MACE-MPA-0 (machine-learned potential) predicts that Cu6Fe2GeS8 [P-4m2] (remark: not the ground state) has a lowest optical phonon at the zone centre (negative if imaginary) of 62.42 cm⁻¹.
PET-OMat-S (machine-learned potential) predicts that LaMnSb2 [P4/nmm] has a lowest optical phonon at the zone centre (negative if imaginary) of 56.99 cm⁻¹.
PET-OMAD-S (machine-learned potential) gives Sb2Ga2PAs3 [F-43m] a lowest optical phonon at the zone centre (negative if imaginary) of -56.93 cm⁻¹.
PBEsol predicts that Na2LaYS4 [I-4m2] has a lowest optical phonon at the zone centre (negative if imaginary) of 81.39 cm⁻¹.